First-principles data

Task: estimate the LDA result for HgCoC$_{4}$N$_{4}$Se$_{4}$ (space group I$\bar{4}$) ((001) biaxial strain, ε = +1.6%).
Answer: total magnetic moment per atom 0.21 Bohr magnetons per atom